Pd2SiGe (space group P21), -1% uniaxial strain along [010]
functional: PBE
density of states within about 0.2 eV of the Fermi level: 0.307 states/eV per atom
energy relative to the unstrained cell: 0.620 meV/atom
uniaxial stress, positive in tension: -1.340 GPa

Ba2TiSnO6 (space group P4mm), biaxial ε∥ = +1%, (001) plane
functional: PET-MAD-S 1.6 (machine-learned potential)
energy relative to the unstrained cell: 2.690 meV/atom
mean in-plane stress, positive in tension: 3.117 GPa